Relaxed structures from a DFT study of one impact of a neutral 25 eV Ar atom on initially bare TiN(100), after 11.2 exchanges per nm² of N for 2 O; incident along the normal, on a line that passes 1.72 Å from O 0.4 Å above the top and 1.61 Å from O 0.2 Å above the top

They can include metastable forms, forms that only their symmetry keeps from distorting, and reference structures, such as a clean host or a free molecule. Many lattices were held, and may come from another functional. Learned potentials proposed many of the starting structures, and made any amorphous part.

A slab (48 N, 32 O and 64 Ti atoms), relaxed in r2SCAN with the first 32 atoms held:
144
Lattice="8.4487 8.4487 0 -8.4487 8.4487 0 0 0 22.5" pbc="T T F"
N 0 0 2
N -2.112 2.112 2
Ti 0 2.112 2
N 2.112 2.112 2
N -4.224 4.224 2
Ti -2.112 4.224 2
N 0 4.224 2
Ti 2.112 4.224 2
N 4.224 4.224 2
N -6.336 6.336 2
Ti -4.224 6.336 2
N -2.112 6.336 2
Ti 0 6.336 2
N 2.112 6.336 2
Ti 4.224 6.336 2
N 6.336 6.336 2
Ti -6.336 8.449 2
N -4.224 8.449 2
Ti -2.112 8.449 2
N 0 8.449 2
Ti 2.112 8.449 2
N 4.224 8.449 2
Ti 6.336 8.449 2
Ti -4.224 10.561 2
N -2.112 10.561 2
Ti 0 10.561 2
N 2.112 10.561 2
Ti 4.224 10.561 2
Ti -2.112 12.673 2
N 0 12.673 2
Ti 2.112 12.673 2
Ti 0 14.785 2
N -0.004 2.115 4.037
N -2.11 4.227 4.046
N 2.109 4.223 4.043
N -4.222 6.338 4.047
N 0.003 6.335 4.048
N 4.227 6.338 4.047
N -6.336 8.447 4.047
N 2.113 8.447 4.047
N -2.117 8.45 4.043
N 6.332 8.45 4.043
N -4.229 10.559 4.034
N -0.004 10.563 4.037
N 4.22 10.559 4.034
N -2.11 12.676 4.046
N 2.109 12.671 4.043
N 0.003 14.784 4.048
Ti 2.108 2.112 4.055
Ti -4.227 4.227 4.143
Ti -0.004 4.224 4.077
Ti 4.222 4.227 4.143
Ti -6.335 6.339 4.062
Ti -2.109 6.336 4.064
Ti 2.114 6.339 4.062
Ti -4.228 8.448 4.077
Ti -0.006 8.447 4.141
Ti 4.221 8.448 4.077
Ti 8.443 8.447 4.141
Ti -2.116 10.562 4.055
Ti 2.108 10.56 4.055
Ti 6.333 10.562 4.055
Ti -0.004 12.673 4.077
Ti -2.109 14.784 4.064
N 2.103 2.119 6.119
N -6.331 6.338 6.148
N 2.118 6.338 6.149
N -2.121 10.554 6.117
N 2.103 10.568 6.118
N 6.328 10.554 6.117
N 0 0.006 6.21
Ti -0.006 2.161 6.173
N -4.218 4.219 6.209
Ti -2.079 4.228 6.203
N 0.002 4.228 6.172
Ti 2.083 4.214 6.242
N -2.106 6.334 6.152
Ti 0.013 6.294 6.216
Ti -4.222 6.379 6.216
Ti 4.227 6.379 6.216
N -4.229 8.445 6.171
N 4.22 8.445 6.171
Ti -6.311 8.451 6.204
Ti -2.144 8.453 6.246
N 0 8.455 6.21
Ti 2.138 8.451 6.204
Ti 6.305 8.452 6.246
Ti -4.226 10.512 6.171
Ti 4.223 10.512 6.171
Ti -0.006 10.61 6.173
N -4.218 12.667 6.209
Ti -2.079 12.677 6.203
N 0.002 12.677 6.172
Ti 2.083 12.663 6.242
Ti 0.013 14.743 6.216
N -2.106 14.783 6.152
Ti 0.01 0.037 8.237
O -0.096 2.054 8.247
O 2.196 4.148 8.222
Ti -4.178 4.185 8.232
O -4.229 6.213 8.226
O 4.22 6.213 8.226
O 0.056 6.455 8.226
O -2.048 8.5 8.221
Ti 0.01 8.486 8.237
O 6.4 8.5 8.221
O -0.096 10.503 8.247
O -4.303 10.625 8.233
O 4.145 10.625 8.233
Ti -4.178 12.634 8.232
O 2.196 12.597 8.222
O 0.056 14.903 8.226
O -2.213 4.06 8.273
O -6.461 8.611 8.263
O 1.987 8.611 8.263
O -2.213 12.509 8.273
Ti -5.347 9.606 9.323
Ti 3.102 9.606 9.324
Ti -1.1 3.087 9.362
Ti -1.1 11.536 9.362
Ti 2.081 4.097 10.011
Ti 0.184 6.303 10.014
Ti -4.235 6.404 10.019
Ti 4.214 6.404 10.019
Ti -2.195 8.535 10.015
Ti 6.254 8.535 10.015
Ti 2.081 12.546 10.011
Ti 0.184 14.752 10.014
O 0.051 4.33 10.237
O -4.506 4.525 10.244
O 3.943 4.525 10.244
O -4.249 8.412 10.225
O 4.2 8.412 10.225
O 0.051 12.779 10.237
O -0.313 8.106 10.255
O -0.313 16.554 10.255
O 2.225 2.295 10.43
O 1.955 6.132 10.424
O -1.978 10.374 10.422
O 6.471 10.374 10.422
O 2.225 10.743 10.43
O 1.955 14.58 10.424
O -2.478 6.62 10.462
O 5.97 6.62 10.462
